Calculations on an O atom (bonded to 2 In, 1 Ga and 1 Zn at 2.00 to 2.45 Å) in amorphous InGaZnO4 (cooled at 270 K/ps) (defect-free, quenched sample 8) with LAK on r²SCAN geometries (remark: such values missed their lab check; a learned potential made the glass) yield a quadrupole coupling C_Q of ¹⁷O of 2.56 MHz.